Computed values

## Ni$_3$Ge [Fm-3m, #225]
DFT-LDA results
DOS within ~0.2 eV of E$_F$: 0.649 states/eV per atom
avg. Fermi velocity v$_F$: 4.708 10⁵ m/s

## Y$_2$SSe$_2$ [R3m, #160], using the Bi$_2$SSe$_2$ cell parameters
r2SCAN+D3(BJ) results
bulk elastic modulus: 25 GPa

## Hf$_2$ZrO [Cc, #9], +0.5% (001) biaxial strain
MACE-MPA-0 (machine-learned potential) results
V/N: 17.6 Å³/atom

## CaRhO$_6$Br [P312, #149], +2.4% (0001) biaxial strain
HSE06 hybrid DFT results
lattice constant a: 5.132 Å
lattice parameter c: 4.927 Å
ρ: 4.712 g/cc
average distance from each atom to its closest neighbor: 1.906 Å
distance from calcium to the closest atom in its first coordination shell: 2.391 Å
longest center-to-vertex distance in the Ca coordination polyhedron: 2.391 Å

## RuNi$_3$Co$_2$ [P3m1, #156]
GAM results
magnetic moment per atom: 0.95 Bohr magnetons per atom

## Ba$_2$Sr$_2$Zn [I4/mmm, #139], uniaxial strain ε = +1.5% along [100]
AM05 results
DOS within ~0.2 eV of E$_F$: 0.954 states/eV per atom
strain energy per atom: 0.386 meV/atom
longitudinal stress in uniaxial tension (+) or compression (−): 0.317 GPa

## Ta3Nb4Ru6 [R-3m]
PET-OMat-S (machine-learned potential) results
remark: without LO-TO splitting
highest optical phonon frequency at Γ: 277 cm⁻¹

## CrFe$_5$Pd [R3m, #160]
DFT (PBEsol) results
enthalpy of formation: 0.17 eV per atom

## PdPt$_2$Sb$_2$ [R-3m, #166], uniaxial strain ε = +2% along [11-20]
r2SCAN meta-GGA results
lattice parameter c: 21.23 Å
ρ: 12.29 g/cc
average distance from each atom to its closest neighbor: 2.655 Å
distance from antimony to the closest atom in its first coordination shell: 2.623 Å
longest center-to-vertex distance in the Sb coordination polyhedron: 2.825 Å
average lateral strain: -0.834 %

## Zr2Ti2C3 [C2/m], +1.5% shear strain between [001] and [010]
PET-OMAD-S (machine-learned potential) results
strain energy per atom: 1.317 meV/atom
tangential stress: 2.092 GPa

## Zr$_2$Ti$_2$Au [Cmmm, #65]
HSE06 hybrid DFT results
DOS within ~0.2 eV of E$_F$: 0.736 states/eV per atom

## Y$_3$TaO$_7$ [Cmcm, #63]
r2SCAN meta-GGA results
remark: doubtful
CBM effective mass: 1.46 m_e

## CuNbO$_3$ [P2$_1$/c, #14]
DFT (PBEsol) results
remark: doubtful
average ε$_∞$: 9.867
long-wavelength index of refraction (isotropic average): 3.141

## BaHfS$_4$ [C2/c, #15]
r2SCAN meta-GGA results
remark: doubtful
direction-averaged hole mass m$_h$ (harmonic mean): 1.215 m_e

## Sn3CuPd2 [R-3c]
WC results
DOS within ~0.4 eV of E$_F$: 0.455 states/eV per atom

## CoNi$_4$Ag$_3$ [Cmmm, #65]
HISS results
magnetic moment per atom: 0.76 Bohr magnetons per atom

## SrPtSn [P2$_1$3, #198]
MACE-MPA-0 (machine-learned potential) results
lowest zone-center optical phonon frequency (negative if imaginary): 34.36 cm⁻¹

## AlInSe$_3$ [R3m, #160]
rev-vdW-DF2 results
enthalpy of formation: -0.68 eV per atom

## Cs2Au2HfSe4 [C222], on the lattice of Cs2Ag2HfSe4
r2SCAN meta-GGA results
polycrystalline shear wave velocity: 1.419 km s⁻¹
Debye temperature derived from elastic moduli: 147.5 K

## Cs$_2$Rh$_2$NiS$_4$ [Cmcm, #63]
PET-OMat-S (machine-learned potential) results
modulus of rigidity (Hill average): 6.16 GPa
E$_{VRH}$: 16.97 GPa
maximum phonon frequency at Γ (simulation cell): 379.8 cm⁻¹
energy per atom referenced to the Fmmm atomic arrangement: 0.155 meV/atom
isotropic Poisson ratio (VRH): 0.377
longitudinal wave speed c$_L$ in a polycrystal: 2.593 km s⁻¹

## polar orthorhombic zirconium dioxide
DFT (PBEsol) results
computed band gap E$_g$: 3.84 eV
expt.: ZrO2 (phase not stated): band gap = 5.8 eV

## C$_4$H$_{12}$Br$_4$FeAs [F-43m, #216], P = 1 GPa
rVV10 results
direction-averaged hole mass m$_h$ (harmonic mean): 0.916 m_e
maximum site-projected spin moment: 3.657 μB

## VTiTaGe$_3$ [Imm2, #44], P = 15 GPa
MACE-MPA-0 (machine-learned potential) results
V/N: 15.4 Å³/atom

## MoMnAs [P4/nmm, #129], uniaxial strain ε = -3% along [100]
r2SCAN meta-GGA results
computed band gap E$_g$: 0.00 eV

## A15 V$_3$Co, uniaxial strain ε = -1% along [001]
DFT (PBEsol) results
computed band gap E$_g$: 0.00 eV

## Mn$_3$Fe$_2$Co$_2$ [Cm, #8]
EV93 results
DOS within ~0.2 eV of E$_F$: 1.321 states/eV per atom
spin polarisation in the vicinity of the Fermi level: 11.71 %
maximum site-projected spin moment: 2.341 μB

## BaAg$_2$Ga$_3$ [P6/mmm, #191]
r2SCAN meta-GGA results
ρ: 7.266 g/cc
average distance from each atom to its closest neighbor: 2.878 Å
lattice constant a: 5.753 Å
lattice parameter c: 4.483 Å
average Ba-site bond length (18 nearest neighbors): 3.538 Å

## C6H8Cl2N2Pd [P2/c]
LAK results
remark: doubtful: it includes the strain energy of another functional's geometry
enthalpy of formation: -0.32 eV per atom

## Zr$_2$Ti$_2$Ru$_3$N$_7$ [R3m, #160]
HSE06 hybrid DFT results
remark: doubtful: it includes the strain energy of another functional's geometry
enthalpy of formation: -0.84 eV per atom

## YLu$_2$NbO$_7$ [Cmcm, #63]
EV93 results
remark: doubtful
CBM effective mass: 2.17 m_e

## LaNi$_2$Ge$_2$ [I4/mmm, #139]
PBEsol+DMFT results
maximum dynamically screened moment of a d shell in the paramagnetic state: 0.099 μB
instantaneous d-shell moment (maximum over sites): 0.997 μB
effective mass enhancement: 1.250

## Ca$_2$Ti$_2$SnO$_8$ [C2/m, #12], +3% uniaxial deformation along [001], cell otherwise fixed
DFT (PBEsol) results
direction-averaged hole mass m$_h$ (harmonic mean): 2.508 m_e
longitudinal stress in uniaxial tension (+) or compression (−): 7.178 GPa